formula & space group & case & method & result \\
\hline
K$_2$CdSb(SH)S$_3$ & P$\bar{1}$ & (001) slab, terminated by H over S, K and Cd & r2SCAN+rVV10 & surface energy per unit area 0.34 J/m^2 \\
Ag$_3$AuSe$_2$ & I4$_1$32 & Cd atom occupying an Ag lattice site (Cd$_\text{Ag}$) & r2SCAN with HSE06 band edges & (0/+1) level relative to the valence band maximum 0.88 eV; (0/+1) level's depth below the conduction band minimum 0.01 eV \\